First-principles data

We ran r2SCAN molecular dynamics on the recoil ejection of S from the surface of MoS₂ monolayer with 5.7 added O atoms/nm² (kick along the outward normal to the S atom, which has 2 S-Mo and 1 S-S bonds to the surface and lies 4.55 Å below the highest atom, 1.40 nm² cell at 0 K, one trajectory after a recoil of 6.802 eV) and found that its normal kinetic energy of the S atom at 96.85 fs is 1.02 eV, its normal kinetic energy of the S atom at 117.7 fs is 0.98 eV and its normal kinetic energy of the S atom at 138.7 fs is 0.94 eV.